First-principles data

1. MnF5 in P21, monoclinic: HSE calculated band gap 2.19 eV
2. La3N2Se in Cmcm, orthorhombic: HSE calculated band gap 0.00 eV
3. Cu(SO4)2 in C2/m, monoclinic: HSE calculated band gap 0.70 eV
4. CoAuS2 in P2/c: HSE calculated band gap 0.75 eV
5. LiGdCr2O8 in I-4m2, tetragonal: HSE calculated band gap 3.46 eV
6. Cs2NaPu3O12 in R-3m: HSE calculated band gap 2.44 eV
7. CeCrOS2 in C2/m, monoclinic: HSE calculated band gap 0.98 eV
8. HfNbTe4 in P2/m, monoclinic: HSE calculated band gap 0.00 eV
9. C14H22O2 in P21, monoclinic: HSE calculated band gap 5.50 eV
10. Nd4MnOSe6 in P63mc, hexagonal: HSE (remark: 4f levels left out) calculated band gap 2.76 eV
11. Ti2MoGe2 in P4/mbm, tetragonal: r²SCAN calculated band gap 0.00 eV
12. Y2Cu3ZnAl4 in P-4m2: r²SCAN calculated band gap 0.00 eV